Simulation summary

α-cristobalite SiO2(101) with 4.9 single silanols per nm², band of the O-H stretch of hydrogen-bonded OH bonded to Si (one mode per cell) at the reacting site after the step Hf-O-H* + SiH3(NiPr2) → Hf-O-SiH3* + HNiPr2 (earlier: HfCl4 binds at O-H and loses Cl as HCl, then H2O replaces the grafted group's Cl with OH, releasing HCl (three times)), 1.6 nm² cell by rev-vdW-DF2 (remark: not checked against measurements; the product may have lower forms) => infrared intensity per cell for polarization perpendicular to the surface 240 km/mol
Cl-capped (001) face of silicon with 2×1 periodicity, band of the symmetric Si-Cl stretch of Cl bonded to Si (mixed with the motion of the slab's own bonds; Si-Si stretch of Si bonded to three Cl and Si; one mode per cell) at the reacting site after the step SiCl2(g) + Cl* → SiCl3* (at a surface Si atom), cell area 2.4 nm² by DFT-PBEsol (remark: not checked against measurements; the product may have lower forms; less sure, as it couples to atoms that were held) => infrared intensity per cell for polarization perpendicular to the surface 2.5 km/mol